V2GaN (P63/mmc), temperature: 300 | DFT (PBEsol) | proportion of heat-carrying phonon scattering caused by 4-phonon interactions at room temperature (Peierls-Boltzmann equation, DFT-PBEsol) 7.0 % | mean free path at which the normalised cumulative κph reaches 0.5 at room temperature in PBEsol BTE calculations 24.1 nm